Simulation summary

* vacant O site in amorphous In–Zn oxide (In:Zn = 1:1), 162-atom sample no. 5: HSE06 (relaxed in HSE06) (remark: a learned potential made the glass; not checked against measurements; the highest saddle's energy is only estimated; corrected for the glass's own relaxation) macroscopic migration barrier, highest saddle on the easiest long-range path minus deepest-site energy, q = +2 1.15 eV
* an O vacancy in amorphous In-Zn oxide (In:Zn = 2:1), 168-atom sample no. 7: DD-PBE0 (remark: a learned potential made the glass; not checked against measurements; corrected for the glass's own relaxation) macroscopic migration barrier, highest saddle on the easiest long-range path minus deepest-site energy, q = +2 1.25 eV
* interstitial H in amorphous Ga-Zn oxide (Ga:Zn = 1:5), 150-atom sample no. 5: hybrid DFT (HSE06) (remark: a learned potential made the glass; the activation energy is too high, to judge by measurements) macroscopic migration barrier, highest saddle on the easiest long-range path minus deepest-site energy, q = +1 1.35 eV
* oxygen vacancy in amorphous In–Ga–Zn–O (In:Ga:Zn = 2:1:2), 161-atom sample no. 2: hybrid DFT (HSE06) (remark: a learned potential made the glass; not checked against measurements) macroscopic migration barrier, highest saddle on the easiest long-range path minus deepest-site energy, q = +2 1.40 eV
* a-InGaZnO4:H_i, mean over samples: DD-PBE0 (remark: a learned potential made the glass; the activation energy is too high, to judge by measurements) macroscopic migration barrier, highest saddle on the easiest long-range path minus deepest-site energy, q = +1 1.41 eV
* hydrogen interstitial (H_i) in a-In-Ga-Zn-O with In:Ga:Zn = 4:2:3, mean over samples: HSE06 (relaxed in HSE06) (remark: a learned potential made the glass; the activation energy is too high, to judge by measurements) macroscopic migration barrier, highest saddle on the easiest long-range path minus deepest-site energy, q = +1 1.50 eV
* oxygen vacancy in amorphous In–Ga–Zn–O (In:Ga:Zn = 2:1:1), 171-atom sample no. 4: HSE06 (relaxed in HSE06) (remark: a learned potential made the glass; not checked against measurements; the highest saddle's energy is only estimated; corrected for the glass's own relaxation) macroscopic migration barrier, highest saddle on the easiest long-range path minus deepest-site energy, q = +2 1.04 eV
* interstitial H in amorphous In-Ga-O with an In/Ga atomic ratio of 1/5, 180-atom sample no. 6: DFT (r2SCAN) (remark: a learned potential made the glass; the activation energy is too high, to judge by measurements) macroscopic migration barrier, highest saddle on the easiest long-range path minus deepest-site energy, q = +1 1.63 eV
* interstitial H in amorphous In-Ga-Zn oxide (In:Ga:Zn = 1:4:1), 174-atom sample no. 7: HISS (remark: a learned potential made the glass; the activation energy is too high, to judge by measurements) macroscopic migration barrier, highest saddle on the easiest long-range path minus deepest-site energy, q = +1 1.45 eV
* vacant O site in amorphous In–Zn oxide (In:Zn = 1:3), 153-atom sample no. 1: HSE06 (relaxed in HSE06) (remark: a learned potential made the glass; not checked against measurements) macroscopic migration barrier, highest saddle on the easiest long-range path minus deepest-site energy, q = +2 1.00 eV
* interstitial H in amorphous Ga-Zn-O with an Ga/Zn atomic ratio of 2/1, 168-atom sample no. 4: HSE06 (relaxed in HSE06) (remark: a learned potential made the glass; the activation energy is too high, to judge by measurements) macroscopic migration barrier, highest saddle on the easiest long-range path minus deepest-site energy, q = +1 1.44 eV
* hydrogen interstitial (H_i) in a-In-Ga-Zn-O with In:Ga:Zn = 1:1:4, 156-atom sample no. 2: hybrid DFT (HSE06) (remark: a learned potential made the glass; the activation energy is too high, to judge by measurements) macroscopic migration barrier, highest saddle on the easiest long-range path minus deepest-site energy, q = +1 1.39 eV